compound & symmetry & system & theory & result \\
\hline
MgGeP2 & Pna21 & - & vdW-DF-cx & me* 0.43 m₀ \\
MgSnO2 & P4mm & - & rev-vdW-DF2 & atomic volume 15.8 Å³ per atom \\
Al-V-Re compound AlVRe2 & F-43m & uniaxially strained by +1.5% along [001] & DFT (PBE) & DOS(EF) 0.922 states/eV per atom; avg. Fermi velocity vF 3.753 10⁵ m/s \\
ordered Sn0.25Si0.75O2 & C2/m & -2% (010) biaxial strain & HSE06@PBE & calculated Eg (direct) 5.732 eV \\